Calculations on monoclinic Mg2Hf2GeO8 in C2, No. 5 with DFT-PBEsol yield a minimum optical phonon frequency ω_min at the Γ point (imaginary modes negative) of 91.29 cm^-1, a ⟨ε_∞⟩ of 3.882 and a directionally averaged long-wavelength refractive index of 1.970.
With DFT-PBEsol, we obtain for rhombohedral MgInAlO4 in R3m, No. 160 a computed VBM–CBM gap of 2.61 eV.
Calculations on orthorhombic V2Al in Cmcm, No. 63 ((010) plane strained biaxially by +3%, remaining dimensions unchanged) with DFT-HSE06 yield a computed VBM–CBM gap of 0.00 eV.
Calculations on 3C-silver (ε_biax = +1.5% in the (111) plane) with DFT (LDA) yield a (ρλ)_ab of 8.683 10⁻¹⁶ Ω m² and a c-axis resistivity scaling figure of merit (ρ_0λ) of 8.477 10⁻¹⁶ Ω m².
Calculations on rhombohedral Cd3BeSeTe3 in R3m, No. 160 with r2SCAN+D3(BJ) yield a m_h* (harmonic average over directions) of 0.274 m_e.
With DFT-PBEsol, we obtain for triclinic Y3CuO6 in P-1, No. 2 a formation energy of -2.92 eV/atom.
Calculations on orthorhombic MgHg4SeTe4 in Imm2, No. 44 (4 GPa) with DFT-HSE06 yield a computed minimum vertical band gap of 0.558 eV.
With DFT-PBEsol, we obtain for tetragonal Mg2SnGeAs4 in I-4, No. 82 a formation energy of -0.25 eV/atom.